Calculated properties

| Compound | Space group | Method | Result |
|---|---|---|---|
| ordered Sr0.5Ca0.5Au3 | Pm-3, no. 200 | r2SCAN meta-GGA | number of electrons in occupied 5d states per Au atom 9.8; occupied Au 5d band center relative to the Fermi level -4.18 eV |
| RbH3Te | Pnnm, no. 58 | r2SCAN meta-GGA | number of electrons in occupied 4p states per Rb atom 6.0; rubidium 4p band centre (filled states only, valence band top at zero) -11.71 eV; number of electrons in occupied 1s states per H atom 1.0; hydrogen 1s band centre (filled states only, valence band top at zero) -7.12 eV; number of electrons in occupied 5s states per Te atom 1.9; tellurium 5s band centre (filled states only, valence band top at zero) -10.10 eV |
| Ba3Pd7Ge4 | C2/m, no. 12 | r2SCAN meta-GGA | number of electrons in occupied 5p states per Ba atom 6.0; occupied Ba 5p band center relative to the Fermi level -13.65 eV; number of electrons in occupied 4d states per Pd atom 9.4; occupied Pd 4d band center relative to the Fermi level -3.11 eV; number of electrons in occupied 4s states per Ge atom 1.6; occupied Ge 4s band center relative to the Fermi level -8.75 eV |
| Sc2Pd5Cu | Pbam, no. 55 | r2SCAN meta-GGA | number of electrons in occupied 3d states per Sc atom 1.7; occupied Sc 3d band center relative to the Fermi level -2.80 eV; number of electrons in occupied 4d states per Pd atom 9.3; occupied Pd 4d band center relative to the Fermi level -3.07 eV; number of electrons in occupied 3d states per Cu atom 9.7; occupied Cu 3d band center relative to the Fermi level -2.51 eV |
| La5Bi4S | Immm, no. 71 | r2SCAN+rVV10 | number of electrons in occupied 5d states per La atom 2.0; number of electrons in occupied 4f states per La atom 0.2; occupied La 4f band center relative to the Fermi level -1.71 eV; number of electrons in occupied 6s states per Bi atom 1.6; occupied Bi 6s band center relative to the Fermi level -10.65 eV; number of electrons in occupied 6p states per Bi atom 3.7 |
| Ti2NbGa | P4/mmm, no. 123 | r2SCAN meta-GGA | number of electrons in occupied 3d states per Ti atom 2.8; occupied Ti 3d band center relative to the Fermi level -1.36 eV; number of electrons in occupied 4d states per Nb atom 4.5; occupied Nb 4d band center relative to the Fermi level -1.57 eV; number of electrons in occupied 4s states per Ga atom 1.1; occupied Ga 4s band center relative to the Fermi level -6.95 eV |
| SrZn2(AsO4)2 | P21/c, no. 14 | r2SCAN meta-GGA | number of electrons in occupied 2p states per O atom 5.1; oxygen 2p band centre (filled states only, valence band top at zero) -2.26 eV |
| IrAsSe | Pca21, no. 29 | r2SCAN meta-GGA | number of electrons in occupied 4p states per Se atom 4.3; selenium 4p band centre (filled states only, valence band top at zero) -3.82 eV |
| YBiO3 | Pnma | r2SCAN meta-GGA | number of electrons in occupied 4d states per Y atom 1.2; yttrium 4d band centre (filled states only, valence band top at zero) -3.19 eV; number of electrons in occupied 6s states per Bi atom 1.7; bismuth 6s band centre (filled states only, valence band top at zero) -8.20 eV; number of electrons in occupied 6p states per Bi atom 1.4; bismuth 6p band centre (filled states only, valence band top at zero) -3.66 eV |
| Sc3FeAg | P21/m | r2SCAN meta-GGA | number of electrons in occupied 3d states per Sc atom 1.8; occupied Sc 3d band center relative to the Fermi level -1.37 eV; number of electrons in occupied 3d states per Fe atom 6.9; occupied Fe 3d band center relative to the Fermi level -2.36 eV; number of electrons in occupied 4d states per Ag atom 9.7; occupied Ag 4d band center relative to the Fermi level -5.40 eV |
| LiEuCo4P4 | P4/mmm, no. 123 | r2SCAN meta-GGA | number of electrons in occupied 5d states per Eu atom 1.9; number of electrons in occupied 4f states per Eu atom 6.8; occupied Eu 4f band center relative to the Fermi level -0.60 eV; number of electrons in occupied 3d states per Co atom 8.0; occupied Co 3d band center relative to the Fermi level -2.36 eV; number of electrons in occupied 3p states per P atom 3.7 |
| Pd6Ge2Si | P-62m, no. 189 | r2SCAN meta-GGA | number of electrons in occupied 3p states per Si atom 2.7; occupied Si 3p band center relative to the Fermi level -4.65 eV |
| Sr2Nb2O7 | Cmcm, no. 63 | r2SCAN meta-GGA | number of electrons in occupied 4d states per Nb atom 2.5; niobium 4d band centre (filled states only, valence band top at zero) -3.65 eV; number of electrons in occupied 2p states per O atom 5.0; oxygen 2p band centre (filled states only, valence band top at zero) -2.18 eV |
| Ge4Se9 | Pca21 | r2SCAN+rVV10 | number of electrons in occupied 4s states per Ge atom 1.3; germanium 4s band centre (filled states only, valence band top at zero) -9.41 eV; number of electrons in occupied 4p states per Ge atom 2.3; number of electrons in occupied 4p states per Se atom 4.3; selenium 4p band centre (filled states only, valence band top at zero) -2.29 eV |
| Zr4InAlN2 | P-6m2, no. 187 | r2SCAN meta-GGA | number of electrons in occupied 4d states per Zr atom 2.8; occupied Zr 4d band center relative to the Fermi level -2.74 eV; number of electrons in occupied 5s states per In atom 1.1; occupied In 5s band center relative to the Fermi level -5.68 eV; number of electrons in occupied 5p states per In atom 2.2; occupied In 5p band center relative to the Fermi level -2.77 eV |
| CeIrSi | P213 | r2SCAN meta-GGA | number of electrons in occupied 5d states per Ce atom 2.0; occupied Ce 5d band center relative to the Fermi level -2.48 eV; number of electrons in occupied 4f states per Ce atom 1.2; occupied Ce 4f band center relative to the Fermi level -0.35 eV; number of electrons in occupied 5d states per Ir atom 8.1; occupied Ir 5d band center relative to the Fermi level -3.03 eV |
| Y5Si2Sb | I4/mcm | r2SCAN meta-GGA | number of electrons in occupied 4d states per Y atom 2.1; occupied Y 4d band center relative to the Fermi level -1.85 eV; number of electrons in occupied 3p states per Si atom 3.1; occupied Si 3p band center relative to the Fermi level -2.24 eV; number of electrons in occupied 5s states per Sb atom 1.5; occupied Sb 5s band center relative to the Fermi level -9.92 eV |
| LiZr2Cd5 | I4/mmm, no. 139 | r2SCAN meta-GGA | number of electrons in occupied 4d states per Zr atom 3.5; occupied Zr 4d band center relative to the Fermi level -1.41 eV; number of electrons in occupied 4d states per Cd atom 10; occupied Cd 4d band center relative to the Fermi level -9.10 eV |
| RuPd3As2 | Ibam | r2SCAN meta-GGA | number of electrons in occupied 4d states per Ru atom 7.3; occupied Ru 4d band center relative to the Fermi level -2.76 eV; number of electrons in occupied 4d states per Pd atom 9.2; occupied Pd 4d band center relative to the Fermi level -3.02 eV; number of electrons in occupied 4s states per As atom 1.6; occupied As 4s band center relative to the Fermi level -12.14 eV |
| Ca2FeO4 | Cmce, no. 64 | r2SCAN+U | number of electrons in occupied 3d states per Fe atom 5.6; occupied Fe 3d band center relative to the Fermi level -6.40 eV; number of electrons in occupied 2p states per O atom 5.2; occupied O 2p band center relative to the Fermi level -2.98 eV |
| Sc3TiCo2 | Cmcm, no. 63 | r2SCAN meta-GGA | number of electrons in occupied 3d states per Sc atom 1.9; occupied Sc 3d band center relative to the Fermi level -1.56 eV; number of electrons in occupied 3d states per Ti atom 2.9; occupied Ti 3d band center relative to the Fermi level -1.63 eV; number of electrons in occupied 3d states per Co atom 8.0; occupied Co 3d band center relative to the Fermi level -1.87 eV |
| Ba3Bi2CdO9 | P-3m1 | r2SCAN meta-GGA | number of electrons in occupied 5p states per Ba atom 5.9; occupied Ba 5p band center relative to the Fermi level -10.86 eV; number of electrons in occupied 6s states per Bi atom 0.9; occupied Bi 6s band center relative to the Fermi level -8.73 eV; number of electrons in occupied 6p states per Bi atom 1.1; occupied Bi 6p band center relative to the Fermi level -3.94 eV |
| La2B4O9 | P-1, no. 2 | r2SCAN meta-GGA | number of electrons in occupied 2p states per O atom 4.8; oxygen 2p band centre (filled states only, valence band top at zero) -2.71 eV |
| TiZn4 | Imma, no. 74 | r2SCAN meta-GGA | number of electrons in occupied 3d states per Ti atom 3.5; occupied Ti 3d band center relative to the Fermi level -1.30 eV; number of electrons in occupied 3d states per Zn atom 10; occupied Zn 3d band center relative to the Fermi level -7.45 eV |
| Ra2CaNpO6 | C2/m, no. 12 | r2SCAN+U | number of electrons in occupied 6d states per Np atom 1.8; neptunium 6d band centre (filled states only, valence band top at zero) -2.71 eV; number of electrons in occupied 5f states per Np atom 3.6; neptunium 5f band centre (filled states only, valence band top at zero) -1.12 eV; number of electrons in occupied 2p states per O atom 4.9; oxygen 2p band centre (filled states only, valence band top at zero) -1.59 eV |
| V6Au2CN | P4/mmm, no. 123 | r2SCAN meta-GGA | number of electrons in occupied 2p states per N atom 4.2; occupied N 2p band center relative to the Fermi level -6.08 eV |
| Pb8Fe3F24 | P-1, no. 2 | r2SCAN+U | number of electrons in occupied 2p states per F atom 5.6; fluorine 2p band centre (filled states only, valence band top at zero) -5.00 eV |
| TaVW3 | Cmcm, no. 63 | r2SCAN meta-GGA | number of electrons in occupied 5d states per Ta atom 4.1; occupied Ta 5d band center relative to the Fermi level -2.31 eV; number of electrons in occupied 3d states per V atom 3.9; occupied V 3d band center relative to the Fermi level -1.59 eV; number of electrons in occupied 5d states per W atom 5.0; occupied W 5d band center relative to the Fermi level -2.33 eV |
| Sr2Pd3Sn | R-3m | r2SCAN meta-GGA | number of electrons in occupied 4d states per Pd atom 9.5; occupied Pd 4d band center relative to the Fermi level -3.07 eV; number of electrons in occupied 5s states per Sn atom 1.5; occupied Sn 5s band center relative to the Fermi level -8.03 eV; number of electrons in occupied 5p states per Sn atom 3.4; occupied Sn 5p band center relative to the Fermi level -2.87 eV |
| RbNaSnF6 | Pbcn, no. 60 | r2SCAN meta-GGA | number of electrons in occupied 2p states per F atom 5.7; fluorine 2p band centre (filled states only, valence band top at zero) -1.00 eV |
| Ba2AuP2 | C2/m, no. 12 | r2SCAN+rVV10 | number of electrons in occupied 5p states per Ba atom 6.0; occupied Ba 5p band center relative to the Fermi level -14.00 eV; number of electrons in occupied 5d states per Au atom 9.6; occupied Au 5d band center relative to the Fermi level -5.46 eV; number of electrons in occupied 3p states per P atom 4.5; occupied P 3p band center relative to the Fermi level -2.88 eV |
| NH4N2SO2F5 | P21/m, no. 11 | r2SCAN+rVV10 | number of electrons in occupied 2p states per N atom 3.2; nitrogen 2p band centre (filled states only, valence band top at zero) -5.54 eV; number of electrons in occupied 1s states per H atom 0.4; hydrogen 1s band centre (filled states only, valence band top at zero) -7.11 eV; number of electrons in occupied 3p states per S atom 1.3; sulfur 3p band centre (filled states only, valence band top at zero) -9.57 eV |